We ran r²SCAN on r²SCAN+rVV10 geometries on a surface Hf atom (bonded to 5 O and 2 Cl; 2.3 Å below the surface's top heavy atom; one of 3 alike) of chlorinated monoclinic HfO2(-111), with 2.3 terminal Cl and 6.9 bridging Cl per nm² and found that its ground-state partial charge on Hf from Bader analysis is 2.59 e and its final-state Bader charge of Hf, including the core-hole charge is 2.71 e.
We ran r²SCAN on a Hf atom (bonded to 5 O at 1.97 to 2.28 Å and 1 N at 2.28 Å; 2.3 Å into the monoclinic HfO2(010) from the electrode's outer plane) in a stack of TiN(001)/monoclinic HfO$_{2}$(010)/TiN(001) capacitor (remark: one small model of the interface; the stack has a lower, rebuilt form) and found that its Bader partial charge q of hafnium (ground state) is 2.63 e and its electron accumulation on the atom upon its core ionization, counted over bands within approx. 1 eV of the Fermi level is 0.39.
We ran r²SCAN on a Hf atom (bonded to 5 O at 2.09 to 2.15 Å and 2 Ru at 2.86 to 3.27 Å; 2.0 Å from the defect's centre; 2.6 Å into the amorphous HfO2 from the electrode's outer plane) at an O vacancy (2.2 Å into the amorphous HfO2 from the electrode's outer plane) in a stack of amorphous HfO2 between Ru(0001) electrodes (remark: one small model of the interface; the stack has a lower, rebuilt form; includes a wider rearrangement of the stack) and found that its Bader partial charge q of hafnium (ground state) is 2.52 e and its electron accumulation on the atom upon its core ionization, counted over bands within approx. 1 eV of the Fermi level is 0.44.
We ran r²SCAN on r²SCAN+rVV10 geometries on a Hf atom (bonded to 4 Cl, and to 2 O of the surface) of intact adsorbed HfCl4 on bare a-Al$_{2}$O$_{3}$ (surface coverage 0.90 nm⁻²) (remark: one small patch, and a learned potential made the glass; at best metastable, as a reacted form is lower) and found that its ground-state partial charge on Hf from Bader analysis is 2.46 e, its final-state Bader charge of Hf, including the core-hole charge is 2.48 e and its extra electrons in the adsorbate's Bader volumes with the core hole relative to the ground state (overestimate of charge transfer) is 0.31.
When Hf on Re's site at the I2 stacking fault on (0001) in Re (space group P63/mmc) is calculated with r²SCAN, the Q$_{Bader}$(Hf), site nearest the fault plane is 1.57 e, the shortest interatomic distance from Hf at the site adjacent to the fault plane (closest site) is 2.833 Å, the Bader charge on Hf in the bulk-like region far from the fault is 1.55 e, the shortest interatomic distance to Hf at a site far from the fault is 2.819 Å and the relaxation volume at a bulk-like site far from the fault plane is 6.2 Å^3.
We ran r²SCAN on r²SCAN+rVV10 geometries on a Hf atom (bonded to 4 Cl and H) of intact adsorbed HfCl4 on Si(100)-(2×1):H with H–Si–Si–H dimers (surface coverage 0.85 nm⁻²) and found that its ground-state partial charge on Hf from Bader analysis is 2.31 e.
When the hydrogen interstitial neighboring the hydrogen interstitial (H$_{i}$–H$_{i}$) in HfO$_{4}$Zr (space group Pc, no. 7) (polar orthorhombic phase, Hf and Zr in alternate (001) planes, charge -2, atom: Hf with 1 H at 2.02 Å and 7 O at 2.06 to 2.26 Å, 2.0 Å from the defect) is calculated with r²SCAN, the ground-state q$_{Bader}$(Hf) is 2.59 e and the Bader charge difference Δq of Hf (defective minus pristine crystal) is -0.07 e.
We ran r²SCAN on r²SCAN+rVV10 geometries on a Hf atom (in C9H23HfN2O; bonded to O and 2 N, and to 2 O of the surface) of the adsorbed product of the step O-Hf(NEtMe)3* + iPrOH → O-Hf(NEtMe)2(OiPr)* + HNEtMe (earlier: Hf(NEtMe)4 binds at O-H and loses NEtMe as HNEtMe) on silanol-terminated SiO$_{2}$ (α-cristobalite, (101) face) with 4.9 single ≡Si–OH sites per nm² (surface coverage 0.61 nm⁻²) (remark: the product may have lower forms) and found that its ground-state partial charge on Hf from Bader analysis is 2.48 e, its final-state Bader charge of Hf, including the core-hole charge is 2.54 e and its extra electrons in the adsorbate's Bader volumes with the core hole relative to the ground state (overestimate of charge transfer) is 0.21.